First-principles data

1. MgZn₅O₆ (R3, No. 146), (0001) plane strained biaxially by -2%: PBEsol computed minimum direct band gap 1.064 eV
2. ferroelectric lithium metatantalate: HSE03 computed bandgap 4.98 eV; vs observed: band gap = 4.7 eV
3. Sr₂HfZrO₆ (P4/mmm, No. 123), at 2 GPa: PET-MAD-S 1.6 (machine-learned potential) volume 13.9 Å³ per atom
4. In₃AlP₃As (P3m1, No. 156), uniaxial [0001] strain of -0.75%: GFN1-xTB (tight binding) energy difference ΔE with respect to the unstrained lattice 0.448 meV/atom, uniaxial stress (tension positive) -0.757 GPa